Pd3C (P6322) by vdW-DF2 => formation enthalpy 0.2 eV atom⁻¹